compound & space group & method & calculated band-gap energy [eV] \\
\hline
monoclinic BaMn$_{2}$FeSi$_{2}$O$_{9}$ & C2 & DFT-HSE06 & 2.15 \\